DFT results

At the r²SCAN+rVV10 level, NbNi3Se5 in P21/m, #11 shows a formation energy of -0.5 eV per atom.